First-principles data

monoclinic Nb4MnRuIr6 (C2/m, No. 12) by DFT-r2SCAN → E_f -0.57 eV/atom
cubic TiFeCoGa (F-43m, No. 216) by MACE-MPA-0 (machine-learned potential) → E_f -0.45 eV/atom
orthorhombic Ca2AlGa7 (C222, No. 21) by PET-MAD-S 1.6 (machine-learned potential) → E_f -0.42 eV/atom
tetragonal La3Ni2N3P2 (I4/mmm, No. 139) by r2SCAN+rVV10 → E_f -1.41 eV/atom
tetragonal CaNiPN (P4/nmm, No. 129) by PET-OMat-S (machine-learned potential) → E_f -1.01 eV/atom
rhombohedral Ir4As4Te3Se (R3, No. 146) by vdW-DF2 → E_f -0.20 eV/atom
Ba2AuO2I (R-3m) by BEEF-vdW → E_f -2.07 eV/atom
orthorhombic Cu4ZnCdAl2Te8 (Amm2, No. 38) by r2SCAN-L (remark: doubtful: it includes the strain energy of another functional's geometry) → E_f -0.34 eV/atom
tetragonal LuNbO4 (I41/amd, No. 141) by DFT-PBEsol (remark: doubtful: two programs disagree under PBEsol) → E_f -3.12 eV/atom
orthorhombic TiV2SnO (Cmcm, No. 63) by DFT-r2SCAN → E_f -0.97 eV/atom
monoclinic Cu3AgCd2Si2Te8 (C2, No. 5) by DFT-r2SCAN → E_f -0.23 eV/atom
monoclinic InAl3Ga2PAs5 (Cm, No. 8) by WC → E_f -0.38 eV/atom